First-principles data

rhombohedral Al2NP (space group R3m, No. 160) (-1.2% (0001) biaxial strain) was studied in DFT-PBEsol, where its cell length a equals 3.404 Å, its unit-cell parameter c equals 17.55 Å, its density ρ equals 2.799 g/cm³, its average nearest-neighbor distance equals 2.020 Å, its minimum first-shell distance around P equals 2.244 Å and its d_max from P to its first coordination shell equals 2.345 Å.